MgZr2Sn(100) [I4/mmm], 6.5 Å thick
functional: HSE06
DOS near EF (about ±0.2 eV): 0.546 states/eV per atom

ScHf5N5 [P-1], Se substitutional on N (site 1 of 3), 1 out of 15
functional: r2SCAN
DOS near EF (about ±0.4 eV): 0.321 states/eV per atom

Zr5Ag [P4/mmm], neutral Zr-on-Ag antisite, 24-atom cell
functional: PBEsol
DOS near EF (about ±0.4 eV): 1.220 states/eV per atom

NbGe(001) [P213], 10.2 Å thick
functional: r2SCAN
work function Φ: 4.08 eV

ordered Ge2.5Si4.5C [Pm], In substitutional on Si (site 4 of 9), 1 out of 18
functional: HSE06
remark: doubtful: it includes the strain energy of another functional's geometry
energy of substitution: 1.53 eV

cubic zirconium vanadate [Pa-3], Ir substitutional on Zr, 1 out of 4
functional: HSE06
calculated widest band gap in the vicinity of the Fermi level: 1.192 eV
calculated E_LUMO − E_HOMO: 1.041 eV
total magnetization of the cell: 1 μ_B
largest on-site spin moment: 0.544 μ_B
observed: undoped ZrV2O7 (Pa-3): optical gap 2.05 eV (ceramic, 298 K, UV-vis absorption)

LiCaSn [P-6m2]
functional: MACE-MPA-0 (machine-learned potential)
formation energy per atom: -0.56 eV atom⁻¹

PdNi4AlP [P4/mmm], Ge substitutional on Al, 1 out of 4
functional: r2SCAN
DOS near EF (about ±0.4 eV): 0.331 states/eV per atom